Calculated properties

r2SCAN on HSE06 geometries gives Sr on Zr's site in monoclinic ZrO2 [P21/c] (charge -1, spin 1/2, about C1 symmetry, nucleus: Zr with 7 O at 2.05 to 2.25 Å, 3.14 Å from the atom with the most spin) (remark: this charge is never the stable one; the isotropic part lacks core polarization; in a test radical the isotropic part was over 25% off the all-electron value) an anisotropic component (A∥ − A_iso)/2 of the ⁹¹Zr hyperfine tensor of 0.19 MHz.
r2SCAN on HSE06 geometries predicts that C on O's site next to Sc on Hf's site in HfZrO4 [Pc] (polar orthorhombic phase, Hf and Zr in alternate (001) planes, charge +2, spin 1/2, on the O site with 1 Hf and 2 Zr at a mean 2.11 Å, about C1 symmetry, nucleus: Zr with 6 O at 2.02 to 2.35 Å and 1 C at 2.22 Å, 2.22 Å from the atom with the most spin) (remark: the isotropic part lacks core polarization; in a test radical the isotropic part was over 25% off the all-electron value) has an anisotropic component (A∥ − A_iso)/2 of the ⁹¹Zr hyperfine tensor of -10.9 MHz.